Calculated properties

DFT-r2SCAN predicts that AuInPt6 (P4/mmm) has a shear elastic modulus of 48.4 GPa, an elastic modulus of 136 GPa, a Poisson's coefficient ν of 0.40, a mass per unit volume of 19.3 g/cm³, a B of 229 GPa and a universal elastic anisotropy index of 0.42. DFT-r2SCAN predicts that Ba3Ag2Al9 (Immm) has a shear elastic modulus of 35.1 GPa, an elastic modulus of 85.8 GPa, a Poisson's coefficient ν of 0.22, a mass per unit volume of 4.38 g/cm³, a B of 51.0 GPa and a universal elastic anisotropy index of 0.78. r2SCAN+rVV10 predicts that CdAlBiTe (R3m) has a shear elastic modulus of 19.5 GPa, an elastic modulus of 50.9 GPa, a Poisson's coefficient ν of 0.31, a mass per unit volume of 5.98 g/cm³, a B of 44.2 GPa and a universal elastic anisotropy index of 0.69. DFT-r2SCAN predicts that At2Li5N (Immm) has a shear elastic modulus of 12.5 GPa, an elastic modulus of 31.7 GPa, a Poisson's coefficient ν of 0.27, a mass per unit volume of 4.46 g/cm³, a B of 22.3 GPa and a universal elastic anisotropy index of 1.2. DFT-r2SCAN gives YPdP (Pnma) a shear elastic modulus of 63.9 GPa, an elastic modulus of 163 GPa, a Poisson's coefficient ν of 0.28, a mass per unit volume of 6.98 g/cm³, a B of 121 GPa and a universal elastic anisotropy index of 0.17. DFT-r2SCAN gives Si2Sn5Sr4 (P2/m) a shear elastic modulus of 26.6 GPa, an elastic modulus of 65.3 GPa, a Poisson's coefficient ν of 0.22, a mass per unit volume of 5.03 g/cm³, a B of 39.2 GPa and a universal elastic anisotropy index of 0.14. DFT-r2SCAN gives Pd9Ag2Au (P4/mmm) a shear elastic modulus of 49.7 GPa, an elastic modulus of 135 GPa, a Poisson's coefficient ν of 0.36, a mass per unit volume of 12.2 g/cm³, a B of 163 GPa and a universal elastic anisotropy index of 1.3. DFT-r2SCAN gives CaIn6Rh (P4/mmm) a shear elastic modulus of 22.3 GPa, an elastic modulus of 59.5 GPa, a Poisson's coefficient ν of 0.33, a mass per unit volume of 6.92 g/cm³, a B of 59.8 GPa and a universal elastic anisotropy index of 0.08. DFT-r2SCAN predicts that As4Co6In (P-6m2) has a shear elastic modulus of 51.4 GPa, an elastic modulus of 138 GPa, a Poisson's coefficient ν of 0.34, a mass per unit volume of 8.79 g/cm³, a B of 145 GPa and a universal elastic anisotropy index of 0.19. DFT-r2SCAN gives FeRhPt6 (P4/mmm) a shear elastic modulus of 92.2 GPa, an elastic modulus of 247 GPa, a Poisson's coefficient ν of 0.34, a mass per unit volume of 18.6 g/cm³, a B of 253 GPa and a universal elastic anisotropy index of 0.44. DFT-r2SCAN predicts that CaS4SrY2 (P2/m) has a shear elastic modulus of 49.8 GPa, an elastic modulus of 123 GPa, a Poisson's coefficient ν of 0.23, a mass per unit volume of 3.94 g/cm³, a B of 76.1 GPa and a universal elastic anisotropy index of 0.87. DFT-r2SCAN predicts that Nb3Ta4V (P4/mmm) has a shear elastic modulus of 52.9 GPa, an elastic modulus of 145 GPa, a Poisson's coefficient ν of 0.37, a mass per unit volume of 12.4 g/cm³, a B of 180 GPa and a universal elastic anisotropy index of 0.08.